Simulation summary

Calculations on Al_Rh in rutile-type RhO2 (1/8 substitution) with r2SCAN yield a substitution energy of -5.2 eV.

With PET-OMat-S (machine-learned potential), we obtain for Si6GeC5 (C2) a volume of 12 A^3/atom.

Experiment gives bulk KCl (rock-salt, Fm-3m) a band gap of 8.5 eV (approximate). Calculations on the (110) face of sylvite (KCl) (6.6 Å thick) with r2SCAN yield a calculated VBM–CBM gap of 4.9 eV.

Calculations on Tl6SiGeF14 (Cmmm) with HSE06@PBE yield a calculated VBM–CBM gap of 4.7 eV.